Simulation summary

Calculations on the 13 O atoms (those within 4 Å of the defect) at an O vacancy (charge 0; the missing O was bonded to 1 In and 2 Ga; nearest metals Ga at 1.5 Å, Ga at 1.7 Å, In at 2.4 Å, In at 3.2 Å and Ga at 3.6 Å) in InGaZnO<sub>4</sub> (amorphous, quench rate = 3 K/ps) with DFT-r2SCAN (remark: not checked against measurements; a learned potential made the glass) yield a site-averaged initial-state O 1s CLBE shift relative to the same sites without the defect of -0.02 eV.